Calculated properties

orthorhombic TaTiNb₅Pd (Immm) was studied in r²SCAN-L (remark: doubtful: it includes the strain energy of another functional's geometry), where its mixing enthalpy with respect to I4/mmm Ta₂Nb₅Pd and I4/mmm Ti₂Nb₅Pd equals 0.803 meV/atom. Within DFT-PBEsol, the (110) surface of Ba3Zn4Ge2 (C2/m) (12.4 Å film) is found to have an electronic density of states near the Fermi level (within about 0.2 eV) of 0.685 states/eV per atom. A sheet of AsS2 (C2) (3 layers) was studied in rVV10, where its E_vac − E_VBM equals 5.60 eV. Within HSE06+D3, a two-dimensional structure of rhombohedral ordered Zr₀.₇₅Ti₀.₂₅S₂ (R3̄m) (1 layer) is found to have a conduction band minimum below the vacuum level of 5.37 eV. A neutral Au vacancy in ZrAuInSn (Pmmm) (32-atom cell, from the pure elements) was studied in DFT-r2SCAN, where its formation energy equals 0.85 eV. Within HSE12s, magnesium at the calcium position (MgCa) (16-fold site) in monoclinic Ca₃Pt₂Ga₉ (C2/m) (1 in 6) is found to have an electronic density of states near the Fermi level (within about 0.4 eV) of 0.257 states/eV per atom. The (010) facet of güggenite (MgCu₂O₃) (9.3 Å film) was studied in PET-OMat-S (machine-learned potential), where its surface formation energy equals 1.28 J m-2. orthorhombic selenium dioxide (SeO₂) (Pmc2₁) was studied in GW (G0W0@r²SCAN), where its median of the optical transition energies equals 9.479 eV. Within DFT-r2SCAN, bismuth at the germanium position (BiGe) in monoclinic manganese metagermanate (1 in 8) (remark: not the ground state) is found to have a computed largest eigenvalue gap in the neighborhood of the Fermi level of 0.678 eV and a computed energy gap between occupied and unoccupied states of 0.321 eV. Within CAM-B3LYP, technetium at the rhenium position (TcRe) in monoclinic LiBa₂ReN₄ (P2₁/m) (1 in 4) is found to have a computed largest eigenvalue gap in the neighborhood of the Fermi level of 5.630 eV and a computed energy gap between occupied and unoccupied states of 5.630 eV. Within PBEsol+DMFT, a neutral tellurium monovacancy (v_Te) (next to 3 Cr) in rhombohedral InCr₃VTe₈ (R3m) (26-atom cell) is found to have a largest lasting magnetic moment of any d shell in the paramagnetic regime of 3.895 μ_B and a largest instantaneous d-shell magnetic moment of 4.036 μ_B. Within MACE-MPA-0 (machine-learned potential), rhombohedral Co₄NiCu₂(112̄0) surface (R3m) (4.9 Å film) is found to have a surface formation energy of 2.16 J m-2. Indium at the magnesium position (InMg) in cubic magnesium hexafluorotitanate (MgTiF₆) (Fm3̄m) (1 in 4) was studied in DFT-r2SCAN, where its total spin moment m_s of the cell equals 1 μ_B and its largest single-site spin moment (m_max) equals 0.263 μ_B. Ti5Pt (Cmmm) was studied in PET-OMat-S (machine-learned potential), where its mean atomic volume equals 16.5 Å^3/atom. Within N12, orthorhombic CoPt₅(010) surface (Cmmm) (5.8 Å film) is found to have a net magnetic moment μ of 0.58 μB/atom. Ti3WAl2 (P4/mmm) was studied in HSE12s, where its electronic density of states near the Fermi level (within about 0.4 eV) equals 0.455 states/eV per atom. tetragonal LaPdZnGe₂(100) surface (I4̄m2) (8.4 Å film) was studied in DFT-r2SCAN, where its electronic density of states near the Fermi level (within about 0.2 eV) equals 0.442 states/eV per atom. tetragonal ordered Cs₀.₅K₀.₂₅Rb₀.₂₅CaBi (I4mm) was studied in DFT-HSE06, where its incompressibility equals 17 GPa. Strontium at the rubidium position (SrRb) in cubic RbK₂Bi (Fm3̄m) (1 in 8) was studied in DFT-PBEsol (remark: doubtful: the moment doesn't fit the electron count, so bands are partly filled on this k-mesh), where its total spin moment m_s of the cell equals 0.750 μ_B and its largest single-site spin moment (m_max) equals 0.090 μ_B. trigonal Pd₂SnSe₃(0001) surface (P3̄m1) (5.0 Å film) was studied in DFT-r2SCAN, where its electronic density of states near the Fermi level (within about 0.2 eV) equals 0.688 states/eV per atom. Within HSE06+D3(BJ), a two-dimensional structure of orthorhombic HBiSe₂O₆ (Cmc2₁) (1 layer) (remark: doubtful: it includes the strain energy of another functional's geometry) is found to have a ΔE_f of -0.89 eV atom⁻¹. A (112̄0) slab of CaNiSi₂ (about 8 Å thick (on the ordered crystal's own axes), with La for the outermost Ca) was studied in DFT-HSE06, where its computed E_g equals 0.00 eV. Within SevenNet-l3i5 (machine-learned potential), orthorhombic ordered Hf₃Te₀.₅S₀.₅ (I222) (remark: doubtful) is found to have a mixing enthalpy with respect to I4̄ Hf₃Te and I4̄ Hf₃S of 4.244 meV/atom. Within DFT-HSE06, the (001) surface of Pd3AgZn (C2/m) (14.1 Å film) is found to have a computed E_g of 0.00 eV.